Cu4TiTe4 (I-42m), ε_[110] = +1.5%, uniaxial; r2SCAN; average transverse strain -0.370 %
BaMg2S3 (P-3m1); r2SCAN (remark: without LO-TO splitting); highest-frequency Γ mode without LO–TO splitting 349 cm⁻¹
Te2Se (P63mc), ε_[1-100] = +2%, uniaxial; HLE16; theoretical energy gap 0.6 eV
Sr3SeTe2 (P-3m1); PET-MAD-S 1.6 (machine-learned potential); Hill-averaged shear modulus GH 24.03 GPa; polycrystalline Young's modulus (Hill) 59.61 GPa; C11 68.38 GPa; C12 20.48 GPa; C13 26.23 GPa; C33 61.69 GPa
Mg2Si2PSb3 (C2); MACE-MPA-0 (machine-learned potential); Hill-averaged shear modulus GH 16.60 GPa; polycrystalline Young's modulus (Hill) 44.93 GPa; isotropic Poisson ratio (VRH) 0.353; polycrystalline longitudinal sound velocity 4.422 km s⁻¹; shear sound speed (polycrystalline) 2.106 km s⁻¹; Debye temperature ΘD from the average sound velocity 232.8 K
MoPd3 (P63/mmc); HSE12s; min. optical phonon freq. at Γ (imag. as negative) 92.05 cm⁻¹
Ti2MoPt (Fm-3m); vdW-DF2; DOS within ~0.2 eV of EF 0.470 states/eV per atom; average vF 3.305 10⁵ m/s
SnGe3Se2Te2 (Cm); PBEsol (remark: without LO-TO splitting); highest-frequency Γ mode without LO–TO splitting 175 cm⁻¹
Na3Ta2BiO9 (P-3m1); MACE-MPA-0 (machine-learned potential); formation enthalpy -2.2 eV per atom
CrC4 (Pnnm), constrained to the CrB4 lattice; r2SCAN; DOS within ~0.4 eV of EF 0.372 states/eV per atom; ω_max(Γ) of the simulation cell 1464 cm⁻¹
Ca2MgN6C6O6 (R-3); PBEsol; static relative permittivity 11
KYRuH6 (F-43m); PBEsol+DMFT; max. long-lived d moment (PM state) 0.040 μ_B; largest unscreened (instantaneous) d-shell local moment 1.278 μ_B